Calculated properties

Mg0.1Zn0.9SiAs2 [I-42d], random alloy
functional: HSE
theoretical electronic band gap Eg with SOC included: 1.72 eV
theoretical band gap bowing parameter: -0.09 eV